Computed values

When CHOH adsorbed on Ir(111) precovered with 2.5 Me-amd per nm² (1.61 nm² cell, Me-amd: N,N'-dimethylacetamidinate) is calculated with rev-vdW-DF2, the shortest C–Ir bond length between adsorbate and surface is 2.09 Å, the C–H bond distance in the adsorbate is 1.11 Å, the C–O bond distance in the adsorbate is 1.39 Å and the O–H bond distance in the adsorbate is 0.99 Å.